Computed values

When Mg3Au2Sn(001) surface (P4/mmm) (top layer Mg, then Au, Mg and Au) is calculated with r2SCAN, the work function Φ is 3.20 eV.

When a gallium-site vacancy in Zr2Pt2GaBi (I-42d) is calculated with DD-RSH-CAM (remark: further charges may be stable), the charge-state transition level (2-/3-) referenced to the VBM is 0.86 eV and the charge-state transition level (2-/3-) under the CBM is 0.19 eV.

We ran r2SCAN on electron self-trapping in Ba2LaBiO6 (C2/m) and found that its self-trapping energy EST is 0.39 eV, its level position below the CBM is 1.39 eV and its lattice deformation energy is 1.00 eV.

When fluorine substituting for sulfur in Cu2CdGeTe3S (Cm) (in the growth that favours it most) is calculated with r2SCAN+rVV10 with HSE06 band edges, the charge-state +1 formation energy (EF at the VB maximum) is 1.34 eV and the charge-state -1 formation energy (EF at the VB maximum) is 2.00 eV.